Simulation summary

Within BLYP+D3(BJ), rhombohedral BiAsSe3 (R3m, No. 160) (remark: doubtful: the gap is so narrow that the bands may be inverted) is found to have a mean electron effective mass of 0.19 m_e.
Be2SeS (Imma) was studied in PBEsol+D3(BJ) (remark: doubtful), where its mean electron effective mass equals 0.52 m_e.
Within mBEEF, tetragonal Li3CuCl4 (I-42m, No. 121) is found to have a mean electron effective mass of 0.51 m_e.
monoclinic MgIn2Se2Te2 (C2, No. 5) was studied in PBEsol, where its mean electron effective mass equals 0.13 m_e.
Within PBEsol, hexagonal FrMgI3 (P6_3/mmc, No. 194) is found to have a mean electron effective mass of 0.44 m_e.
tetragonal LiCa2NTe (P4/mmm, No. 123) was studied in r²SCAN, where its mean electron effective mass equals 0.32 m_e.
triclinic Sr2Sc2Si2PN5 (P1, No. 1) was studied in PBEsol (remark: doubtful), where its mean electron effective mass equals 2.01 m_e.
monoclinic Cs2Al2Se3S (Pm, No. 6) was studied in PBEsol, where its mean electron effective mass equals 0.32 m_e.
HgInAlTe4 (I-4) was studied in optB88-vdW, where its mean electron effective mass equals 0.10 m_e.
Y2ZnTiO6 (R-3) was studied in LDA (remark: doubtful), where its mean electron effective mass equals 2.43 m_e.
monoclinic Li3AgBr3I (Cm, No. 8) was studied in PBEsol, where its mean electron effective mass equals 0.35 m_e.
Within rVV10, monoclinic LuHTeSe (Pm, No. 6) is found to have a mean electron effective mass of 0.63 m_e.